First-principles data

Task: estimate the harmonic transition-state theory on optB88-vdW//rev-vdW-DF2 result for the elementary step CH3C(C)CCCH3* → 2CH3CC* on the Ru(10-11) surface (remark: the same calculation in rev-vdW-DF2 missed its lab check on barriers).
Answer: log10 of the forward rate constant in s⁻¹ (200 °C) 4.7, log10 of the forward rate constant in s⁻¹ (300 °C) 6.3, log10 of the forward rate constant in s⁻¹ (400 °C) 7.4 and log10 of the backward rate constant in s⁻¹ (300 °C, per site at unit coverages) 1.9

Task: estimate the harmonic transition-state theory on optB88-vdW//rev-vdW-DF2 result for the reaction Al(CH3)3Cl* + MoO2Cl* → Al(CH3)2Cl* + MoO2(CH3)Cl* on Mo(111) (remark: the same calculation in rev-vdW-DF2 missed its lab check on barriers; close to its periodic image, so may depend on the cell's size; the barrier may be far too high, as the path may not begin at the reactant's lowest pose; only an estimate, as no saddle converged; further bonds break past the saddle).
Answer: log10 of the forward rate constant in s⁻¹ (200 °C, per site at unit coverages) 4.3, log10 of the forward rate constant in s⁻¹ (300 °C, per site at unit coverages) 5.8, log10 of the forward rate constant in s⁻¹ (400 °C, per site at unit coverages) 6.9 and log10 of the backward rate constant in s⁻¹ (300 °C, per site at unit coverages) -2.5